Computed values

With optB86b-vdW, we obtain for ordered ZnSe0.8S0.2 [I-4, no. 82] a density of 5.03 g/cm3 and an E_hull (compound itself excluded from the hull) of 3 meV atom⁻¹.
With r2SCAN, we obtain for MgW3O9 [P-3m1, no. 164] a density of 7.11 g/cm3, an E_hull (compound itself excluded from the hull) of 175 meV atom⁻¹, a cohesive energy (E_coh) of 6.18 eV atom⁻¹ and a DOS at E_F of 0.18 per eV per atom.
Calculations on NaScHfO4 [Pmc21] with r2SCAN yield a density of 6.11 g/cm3, an E_hull (compound itself excluded from the hull) of 10 meV atom⁻¹ and a cohesive energy (E_coh) of 6.66 eV atom⁻¹.
With rev-vdW-DF2, we obtain for Mg2Al2TeSe4 [P-3m1, no. 164] a density of 4.07 g/cm3, an E_hull (compound itself excluded from the hull) of 50 meV atom⁻¹ and a DOS at E_F of 0.04 per eV per atom.
Calculations on Ba3BiO [Pm-3m] with r2SCAN+rVV10 yield a density of 6.67 g/cm3, an E_hull (compound itself excluded from the hull) of 25 meV atom⁻¹, a cohesive energy (E_coh) of 4.17 eV atom⁻¹ and a DOS at E_F of 0.53 per eV per atom.
Calculations on SrHfGeO5 [C2/c, no. 15] with r2SCAN yield a density of 6.21 g/cm3, an E_hull (compound itself excluded from the hull) of -15 meV atom⁻¹ and a cohesive energy (E_coh) of 6.29 eV atom⁻¹.
Calculations on Ni5GaS [P4/mmm, no. 123] with r2SCAN yield a density of 8.28 g/cm3, an E_hull (compound itself excluded from the hull) of 19 meV atom⁻¹, a cohesive energy (E_coh) of 4.42 eV atom⁻¹ and a DOS at E_F of 0.55 per eV per atom.
With r2SCAN+rVV10, we obtain for GaSn2Bi [I-42d, no. 122] a density of 6.42 g/cm3, an E_hull (compound itself excluded from the hull) of 50 meV atom⁻¹, a cohesive energy (E_coh) of 3.05 eV atom⁻¹ and a DOS at E_F of 0.09 per eV per atom.
Calculations on Rb2TeO3 [C2/m, no. 12] with r2SCAN+rVV10 yield a density of 4.23 g/cm3, an E_hull (compound itself excluded from the hull) of 13 meV atom⁻¹ and a cohesive energy (E_coh) of 3.76 eV atom⁻¹.
Calculations on ReTeSe [F-43m] with r2SCAN+rVV10 yield a density of 9.74 g/cm3, an E_hull (compound itself excluded from the hull) of 14 meV atom⁻¹ and a cohesive energy (E_coh) of 4.71 eV atom⁻¹.
With r2SCAN, we obtain for Ga2SiTe [I-42d, no. 122] a density of 4.75 g/cm3, an E_hull (compound itself excluded from the hull) of 25 meV atom⁻¹ and a cohesive energy (E_coh) of 3.35 eV atom⁻¹.
With r2SCAN, we obtain for Hf4Fe2In5 [P2/m] a density of 10.52 g/cm3, an E_hull (compound itself excluded from the hull) of 7 meV atom⁻¹, a cohesive energy (E_coh) of 4.50 eV atom⁻¹ and a DOS at E_F of 0.40 per eV per atom.
With r2SCAN, we obtain for Ba4Zr3O10 [I4/mmm] a density of 6.10 g/cm3, an E_hull (compound itself excluded from the hull) of 0 meV atom⁻¹ and a cohesive energy (E_coh) of 6.66 eV atom⁻¹.
With r2SCAN, we obtain for InWO4 [Cmmm] a density of 8.31 g/cm3, an E_hull (compound itself excluded from the hull) of 53 meV atom⁻¹ and a cohesive energy (E_coh) of 5.65 eV atom⁻¹.
With r2SCAN, we obtain for monoclinic LiYO2 [P21/c, no. 14] a density of 4.09 g/cm3, an E_hull (compound itself excluded from the hull) of 16 meV atom⁻¹ and a cohesive energy (E_coh) of 5.99 eV atom⁻¹. Measurements on LiYO2 (phase not stated) find a density of 4.12 g/cm³.
With r2SCAN, we obtain for YZrPt6 [P4/mmm, no. 123] a density of 16.78 g/cm3, an E_hull (compound itself excluded from the hull) of -5 meV atom⁻¹, a cohesive energy (E_coh) of 6.59 eV atom⁻¹ and a DOS at E_F of 0.40 per eV per atom.
With r2SCAN+rVV10, we obtain for white tin (Sn) a density of 7.27 g/cm3, a cohesive energy (E_coh) of 3.39 eV atom⁻¹ and a DOS at E_F of 0.429 per eV per atom. In the lab, it shows a density of 7.31 g/cm³ (β (white), 293 K) and a cohesive energy of 3.13 eV per atom (white tin, heat of sublimation).
Calculations on BaSm2CoO5 [Immm, no. 71] with r2SCAN+U yield a density of 7.33 g/cm3 and an E_hull (compound itself excluded from the hull) of -31 meV atom⁻¹.
With r2SCAN, we obtain for ZrSnO4 [Cmmm, no. 65] a density of 6.06 g/cm3, an E_hull (compound itself excluded from the hull) of 41 meV atom⁻¹ and a cohesive energy (E_coh) of 6.15 eV atom⁻¹.
Calculations on V2Si [Pnma] with PBEsol yield a density of 5.55 g/cm3, an E_hull (compound itself excluded from the hull) of 59 meV atom⁻¹ and a DOS at E_F of 0.51 per eV per atom. As measured, V2Si (phase not stated) has a density of 5.48 g/cm³ (288 to 298 K).
With r2SCAN+rVV10, we obtain for PdSeS [P212121] a density of 5.86 g/cm3, an E_hull (compound itself excluded from the hull) of 14 meV atom⁻¹ and a cohesive energy (E_coh) of 3.73 eV atom⁻¹.
Calculations on Ca4PdO6 [R-3c, no. 167] with r2SCAN+rVV10 yield a density of 4.38 g/cm3, an E_hull (compound itself excluded from the hull) of -11 meV atom⁻¹ and a cohesive energy (E_coh) of 5.37 eV atom⁻¹.
Calculations on AgScSe2 [P3m1, no. 156] with r2SCAN yield a density of 5.41 g/cm3, an E_hull (compound itself excluded from the hull) of 21 meV atom⁻¹ and a cohesive energy (E_coh) of 4.25 eV atom⁻¹. In experiments on AgScSe2 (orthorhombic, AgErSe2 type, P212121), the density is 5.33 g/cm³ (X-ray density).
With r2SCAN, we obtain for Lu5Ge4 [Cmce, no. 64] a density of 9.61 g/cm3, an E_hull (compound itself excluded from the hull) of -2 meV atom⁻¹, a cohesive energy (E_coh) of 5.04 eV atom⁻¹ and a DOS at E_F of 0.33 per eV per atom.
With r2SCAN, we obtain for Sc4TaN5 [C2/m] a density of 6.46 g/cm3, an E_hull (compound itself excluded from the hull) of 23 meV atom⁻¹, a cohesive energy (E_coh) of 6.84 eV atom⁻¹ and a DOS at E_F of 0.20 per eV per atom.
Calculations on PdTi2Se4 [C2/m] with r2SCAN+rVV10 yield a density of 6.24 g/cm3, an E_hull (compound itself excluded from the hull) of 22 meV atom⁻¹, a cohesive energy (E_coh) of 4.69 eV atom⁻¹ and a DOS at E_F of 0.29 per eV per atom.
Calculations on orthorhombic LiTiO(PO4) with r2SCAN+U yield a density of 3.22 g/cm3 and an E_hull (compound itself excluded from the hull) of -9 meV atom⁻¹.
Calculations on PtAs [P-3m1] with r2SCAN yield a density of 11.56 g/cm3, an E_hull (compound itself excluded from the hull) of 54 meV atom⁻¹, a cohesive energy (E_coh) of 4.67 eV atom⁻¹ and a DOS at E_F of 0.36 per eV per atom.
Calculations on SrPd2Bi2 [P21/m] with r2SCAN+rVV10 yield a density of 9.50 g/cm3, an E_hull (compound itself excluded from the hull) of -15 meV atom⁻¹, a cohesive energy (E_coh) of 3.82 eV atom⁻¹ and a DOS at E_F of 0.41 per eV per atom.
With r2SCAN+rVV10, we obtain for BaZnSbF [P4/nmm, no. 129] a density of 6.02 g/cm3, an E_hull (compound itself excluded from the hull) of -27 meV atom⁻¹ and a cohesive energy (E_coh) of 3.93 eV atom⁻¹.
With r2SCAN, we obtain for V3W [Fm-3m, no. 225] a density of 9.98 g/cm3, an E_hull (compound itself excluded from the hull) of 1 meV atom⁻¹, a cohesive energy (E_coh) of 5.54 eV atom⁻¹ and a DOS at E_F of 1.20 per eV per atom.
Calculations on Ga4GeSb2Te [I-42m, no. 121] with r2SCAN+rVV10 yield a density of 5.48 g/cm3, an E_hull (compound itself excluded from the hull) of 5 meV atom⁻¹ and a cohesive energy (E_coh) of 3.23 eV atom⁻¹.